{"formula": "Cr3 V1", "sg": "No. 123", "xc": "N12", "density of states within about 0.4 eV of the Fermi level [states/eV per atom]": 0.684}
{"formula": "Ca1 Nb1 O6 Sr2", "sg": "No. 14", "xc": "PBEsol", "density of states within about 0.4 eV of the Fermi level [states/eV per atom]": 0.983}
{"formula": "Ca1 In1 La2 O1", "sg": "No. 123", "xc": "LDA", "density of states within about 0.4 eV of the Fermi level [states/eV per atom]": 0.529}
{"formula": "MgRh3B", "sg": "Pm-3m", "case": "neutral B-on-Rh antisite, 35-atom cell, from the pure elements", "xc": "HSE06", "remark": "doubtful: it includes the strain energy of another functional's geometry", "formation energy [eV]": 1.20}
{"formula": "S1 Te1 W1", "case": "two-dimensional structure", "xc": "r²SCAN", "calculated widest gap near the Fermi level [eV]": 1.301, "calculated gap between filled and empty levels [eV]": 1.301}
{"formula": "As2 Ga6 In6 N9 P1", "sg": "No. 6", "case": "close pair", "xc": "r²SCAN", "interaction energy of the pair (negative for attraction) [eV]": -0.121}
{"formula": "Cr1 Nb2", "sg": "No. 139", "case": "neutral interstitial H atom, 27-atom cell, Cr-rich", "xc": "r²SCAN+rVV10", "formation energy [eV]": -0.36}
{"formula": "Al3 Ni2 Sc1", "sg": "No. 194", "case": "neutral missing Al atom (4-fold site), 48-atom cell", "xc": "r²SCAN", "mean outward shift of the defect site's first shell of neighbours [Å]": -0.059, "largest shift of a host atom [Å]": 0.352}
{"formula": "Pt2 Sc1 Sn1", "sg": "No. 194", "case": "Zn-on-Sn substitution, 1 in 8", "xc": "PBEsol", "remark": "doubtful", "substitution energy [eV]": 0.44}
{"formula": "Al1 V3", "sg": "No. 65", "case": "(010) slab, 4.2 Å film", "xc": "PBEsol", "density of states within about 0.2 eV of the Fermi level [states/eV per atom]": 1.244}
{"formula": "C1 Hf1 N1 Zr1", "sg": "No. 156", "xc": "r²SCAN", "lattice constant a [Å]": 3.215, "lattice constant c [Å]": 11.01}
{"formula": "TaCo2B4", "sg": "Immm", "xc": "PBEsol", "volume [Å³/atom]": 8.3}
{"formula": "Au1 C1 Ni3", "sg": "No. 166", "xc": "PBEsol", "volume [Å³/atom]": 10.9}
{"formula": "P1 W3", "sg": "No. 5", "case": "S-on-P substitution, 1 in 8", "xc": "SOGGA", "substitution energy [eV]": 1.32}
{"formula": "Hf2 Nb1 Sb1", "sg": "No. 123", "case": "Ta-on-Nb substitution, 25% Ta", "xc": "r²SCAN", "lattice constant a [Å]": 3.631, "lattice constant c [Å]": 6.245, "mean distance from the doped site to its 10 nearest neighbours [Å]": 3.017, "change in volume per atom [%]": -0.163}
{"formula": "Al1 Pt1 Ta1", "sg": "No. 216", "case": "(110) slab, 19.1 Å film", "xc": "MS2", "remark": "doubtful: it includes the strain energy of another functional's geometry", "surface energy [J/m2]": 2.64}
{"formula": "Ga5 Mn2", "sg": "No. 127", "case": "Cu-on-Mn substitution, 1 in 12", "xc": "PBEsol", "substitution energy [eV]": 0.72}
{"formula": "C1 Ti1 V1", "sg": "No. 119", "case": "(100) slab, 8.2 Å film", "xc": "HSE06", "remark": "doubtful: it includes the strain energy of another functional's geometry", "surface energy [J/m2]": 2.14}
{"formula": "Al1 B2 Fe2", "sg": "No. 127", "xc": "PBEsol", "lattice constant a [Å]": 5.553, "lattice constant c [Å]": 2.811, "density [g/cm³]": 6.141, "mean distance to the nearest neighbour [Å]": 2.013, "shortest distance between two atoms [Å]": 1.773}
{"formula": "In3 Pd2", "sg": "No. 164", "xc": "HSE06", "density of states within about 0.2 eV of the Fermi level [states/eV per atom]": 0.246}
{"formula": "Ga2 Se2 Te1", "sg": "No. 109", "case": "Pt-on-Ga substitution, 1 in 16", "xc": "SOGGA", "remark": "doubtful: it includes the strain energy of another functional's geometry", "substitution energy [eV]": 2.28}
{"formula": "Ba1 Co1 Si1", "sg": "No. 129", "xc": "GAM", "remark": "doubtful: it includes the strain energy of another functional's geometry", "formation energy [eV/atom]": -0.14}
{"formula": "Ag1 Cu4 Zn5", "sg": "No. 123", "case": "(110) slab, 8.1 Å film", "xc": "LDA", "work function [eV]": 4.80}
{"formula": "F3 O2 Re1", "sg": "No. 14", "case": "W-on-Re substitution, 1 in 8", "xc": "rVV10", "net spin moment of the cell [μB]": 1, "largest spin moment on one atom [μB]": 0.520}
{"formula": "Al1 Au2 Sr2", "sg": "No. 43", "case": "(100) slab, 5.4 Å film", "xc": "PBEsol", "surface energy [J/m2]": 0.79}
{"formula": "Mn1 Mo1 Nb1 Ta1", "sg": "No. 99", "case": "(110) slab, 6.6 Å film", "xc": "r²SCAN", "remark": "doubtful: the cells may be in different spin or electronic states, so their differences needn't come from the stated change", "surface energy [J/m2]": 2.48}
{"formula": "Zr5Ti2N7", "sg": "I4/mmm", "case": "Nb substituting for Ti, 10% Nb", "xc": "r²SCAN", "lattice constant a [Å]": 3.190, "lattice constant c [Å]": 31.54, "mean distance from the doped site to its 6 nearest neighbours [Å]": 2.303, "change in volume per atom [%]": 0.242}
{"formula": "Fe1 Pt1 Rh2", "sg": "No. 119", "case": "(100) slab, 7.6 Å film", "xc": "r²SCAN", "surface energy [J/m2]": 2.37}
{"formula": "Si2 W1 Zr2", "sg": "No. 127", "xc": "PBEsol", "density of states within about 0.4 eV of the Fermi level [states/eV per atom]": 0.379, "shear modulus (Hill average) [GPa]": 121.3, "Young's modulus (Hill average) [GPa]": 298.3, "elastic constant C13 [GPa]": 117.2, "elastic constant C33 [GPa]": 262.4, "elastic constant C44 [GPa]": 145.8}
{"formula": "KFeO2", "sg": "I-42d", "case": "Co substituting for Fe, 1 in 8", "xc": "r²SCAN", "net spin moment of the cell [μB]": 1, "largest spin moment on one atom [μB]": 3.659}
{"formula": "Y8C4Bi", "sg": "C2/m", "xc": "r²SCAN", "shortest distance between two atoms [Å]": 2.448}
{"formula": "Co2Ni", "sg": "I41/amd", "xc": "EV93", "magnetic moment [μB/atom]": 1.35}